First-principles data

crystal  system  functional  remark  result
Zn2SiO4 in non-crystalline form  reaction Si-O + HF → Si-F + H-O of one molecule with one Si-O bond, at one 1.64 Å bond picked for a low transition state, with the attacked Si bonded to 4 O, and the leaving O to 1 Si and 2 Zn at angles of 108° and 125° to the bond, before the molecule comes  r2SCAN+rVV10  a learned potential made the glass  QTAIM charge of the attacked Si center 3.22 e; partial charge (Bader) on the leaving O -1.46 e
amorphous organosilicate dielectric (SiCOH) averaging 0.67 methyl groups per silicon atom (simulated as Si27C18O45H54)  reaction Si-CH3 + H2S → Si-SH + CH4 of one molecule with one Si-CH3 bond, bare network before the molecule enters, at one typical 1.85 Å bond between the target Si center with 3 O and 1 C ligands and a leaving C connected to 3 H and 1 Si at 108, 112 and 113 degrees to that bond  r2SCAN+rVV10  the glass is a bond-switching model  QTAIM charge of the attacked Si center 3.15 e; partial charge (Bader) on the leaving C -0.79 e
a-SiBCN (8 at.% H, Si28B24N54C8H10 supercell)  reaction Si-C + H2O → Si-OH + H-C of one molecule with one Si-C bond, at one 1.82 Å bond picked for a low transition state, with the attacked Si bonded to 3 N and 1 C, and the leaving C to 1 B and 2 Si at angles of 106° and 133° to the bond, before the molecule comes  r2SCAN+rVV10  the glass is a bond-switching model  QTAIM charge of the attacked Si center 3.04 e; partial charge (Bader) on the leaving C -2.58 e
hybrid organosilica glass (SiCOH) with CH2 substituted for one in four bridging oxygens (simulation cell Si32C16O48H32)  reaction Si-O + HCl → Si-Cl + H-O of one molecule with one Si-O bond, transition state for attack on a representative 1.62 Å Si–O bond, attacked Si coordinated by 4 O, leaving O by 2 Si at 144° to that bond  r2SCAN+rVV10  the glass is a bond-switching model; the attacked bond doesn't fully break  QTAIM charge of the attacked Si center 3.19 e; partial charge (Bader) on the leaving O -1.48 e; Bader charge of the chlorine from the molecule -0.76 e; partial charge (Bader) on the transferred H 0.64 e
organosilicate glass (SiCOH) with one methyl group to each Si (modelled as Si22C22O33H66)  reaction Si-CH3 + H2 → Si-H + CH4 of one molecule with one Si-CH3 bond, at one 1.85 Å bond picked as typical, with the attacked Si bonded to 3 O and 1 C, and the leaving C to 3 H and 1 Si at angles of 110°, 111° and 112° to the bond, before the molecule comes  r2SCAN+rVV10  the glass is a bond-switching model  QTAIM charge of the attacked Si center 3.15 e; partial charge (Bader) on the leaving C -0.77 e
amorphous CaMgSi2O6  reaction Si-O + H2O → Si-OH + H-O of one molecule with one Si-O bond, at one 1.7 Å bond picked for a low transition state, with the attacked Si bonded to 5 O, and the leaving O to 2 Si at an angle of 126° to the bond, before the molecule comes  r2SCAN+rVV10  a learned potential made the glass  QTAIM charge of the attacked Si center 3.25 e; partial charge (Bader) on the leaving O -1.63 e
amorphous Si36N22C28H54 (SiCN:H, [H] = 39 at.%)  reaction Si-C + H2 → Si-H + H-C of one molecule with one Si-C bond, at one 1.85 Å bond picked as typical, with the attacked Si bonded to 1 H, 1 N and 2 C, and the leaving C to 1 H and 3 Si at angles of 106°, 110° and 116° to the bond, in the product  r2SCAN+rVV10  the glass is a bond-switching model  QTAIM charge of the attacked Si center 2.76 e; partial charge (Bader) on the leaving C -1.38 e; Bader charge on the attacking H atom of the molecule -0.66 e; partial charge (Bader) on the transferred H -0.08 e
glassy phosphosilicate network of composition Si32P4O74 with 0.125 P atoms per Si  reaction Si-O + HF → Si-F + H-O of one molecule with one Si-O bond, at one 1.63 Å bond picked for a low product, with the attacked Si bonded to 4 O, and the leaving O to 2 Si at an angle of 156° to the bond, with the molecule beside it, before it reacts  r2SCAN+rVV10  the glass is a bond-switching model  QTAIM charge of the attacked Si center 3.26 e; partial charge (Bader) on the leaving O -1.62 e; Bader charge of the fluorine from the molecule -0.79 e; partial charge (Bader) on the transferred H 0.75 e
amorphous silicon oxycarbide with 9% C and no H (modelled as Si42C10O64)  reaction Si-C + HF → Si-F + H-C of one molecule with one Si-C bond, at one 1.97 Å bond picked for a low transition state, with the attacked Si bonded to 2 O and 2 C, and the leaving C to 4 Si at angles of 84°, 104° and 129° to the bond, in the product  r2SCAN+rVV10  the glass is a bond-switching model  QTAIM charge of the attacked Si center 3.12 e; partial charge (Bader) on the leaving C -2.21 e; Bader charge of the fluorine from the molecule -0.85 e; partial charge (Bader) on the transferred H 0.16 e
amorphous ZrSiO4  reaction Si-O + H2O → Si-OH + H-O of one molecule with one Si-O bond, at one 1.64 Å bond picked as typical, with the attacked Si bonded to 4 O, and the leaving O to 1 Si and 2 Zr at angles of 113° and 132° to the bond, before the molecule comes  r2SCAN+rVV10  a learned potential made the glass  QTAIM charge of the attacked Si center 3.22 e; partial charge (Bader) on the leaving O -1.52 e
amorphous organosilicate dielectric (SiCOH) averaging 0.33 methyl groups per silicon atom (simulated as Si30C10O55H30)  reaction Si-O + NH3 → Si-NH2 + H-O of one molecule with one Si-O bond, at one 1.63 Å bond picked for a low product, with the attacked Si bonded to 3 O and 1 C, and the leaving O to 2 Si at an angle of 151° to the bond, with the molecule beside it, before it reacts  r2SCAN+rVV10  the glass is a bond-switching model  QTAIM charge of the attacked Si center 3.15 e; partial charge (Bader) on the leaving O -1.65 e; Bader charge of the nitrogen from the molecule -1.21 e; partial charge (Bader) on the transferred H 0.42 e
SiO2 (amorphous, Si:OH = 6:1, model formula Si36O75H6)  reaction Si-O + HCl → Si-Cl + H-O of one molecule with one Si-O bond, at one 1.61 Å bond picked for a low product, with the attacked Si bonded to 4 O, and the leaving O to 2 Si at an angle of 141° to the bond, in the product  r2SCAN+rVV10  the glass is a bond-switching model  QTAIM charge of the attacked Si center 3.20 e; partial charge (Bader) on the leaving O -1.49 e; Bader charge of the chlorine from the molecule -0.76 e; partial charge (Bader) on the transferred H 0.67 e
Si3N4 in non-crystalline form  reaction Si-N + H2S → Si-SH + H-N of one molecule with one Si-N bond, one typical site with d(Si–N) = 1.81 Å, CN(attacked Si) = 4 N, CN(leaving N) = 3 Si, ∠Si–N–Si = 114° and 125° to this bond, no molecule present yet  r2SCAN+rVV10  a learned potential made the glass  QTAIM charge of the attacked Si center 3.07 e; partial charge (Bader) on the leaving N -2.30 e
BPSG with an atomic ratio B:P:Si = 3:2:14 (modeled as Si28B6P4O75)  reaction Si-O + NH3 → Si-NH2 + H-O of one molecule with one Si-O bond, at one 1.65 Å bond picked for a low product, with the attacked Si bonded to 4 O, and the leaving O to 1 P and 1 Si at an angle of 137° to the bond, before the molecule comes  r2SCAN+rVV10  the glass is a bond-switching model  QTAIM charge of the attacked Si center 3.27 e; partial charge (Bader) on the leaving O -1.59 e
H12Si108 model of a-Si:H with 10% H  reaction Si-H + HF → Si-F + H2 of one molecule with one Si-H bond, at one 1.5 Å bond picked as typical, with the attacked Si bonded to H at 1.50, Si at 2.35, Si at 2.36 and Si at 2.36 Å, and the leaving H to 1 Si, at the transition state  r2SCAN+rVV10  a learned potential made the glass  QTAIM charge of the attacked Si center 0.45 e; partial charge (Bader) on the leaving H -0.44 e; Bader charge of the fluorine from the molecule -0.79 e; partial charge (Bader) on the transferred H 0.36 e
amorphous hydrogenated silicon carbide (a-SiC:H) containing 42 at.% hydrogen (Si40C44H60 model)  reaction Si-CH3 + NH3 → Si-NH2 + CH4 of one molecule with one Si-CH3 bond, at one 1.88 Å bond picked as typical, with the attacked Si bonded to 4 C, and the leaving C to 3 H and 1 Si at angles of 106°, 108° and 120° to the bond, in the product  r2SCAN+rVV10  the glass is a bond-switching model  QTAIM charge of the attacked Si center 2.89 e; Bader charge of the nitrogen from the molecule -1.63 e